First-principles data

When Ba$_{21}$Ge$_{2}$O$_{5}$ (Fd-3m) is calculated with r2SCAN meta-GGA, the magnetic moment is 0.00 μ_B/atom. When BiFe2Si2O9 (P1) is calculated with r2SCAN+U+rVV10, the B/G is 1.78, the longitudinal wave speed c$_{L}$ is 4.90 km s⁻¹, the transverse speed of sound is 2.78 km s⁻¹, the Debye-averaged speed of sound is 3.09 km s⁻¹, the Debye temperature θ$_{D}$ is 397 K and the κ$_{ph}$,min is 1.1 W/(m K).